First-principles data

- Sr3ZrHfTiO9 (space group Amm2): RPBE (remark: doubtful: the cell and its end members may not have kept one structure) Sr₃ZrTi₂O₉–Sr₃ZrHf₂O₉ mixing energy (Cmmm endmembers as reference) 0.650 meV per atom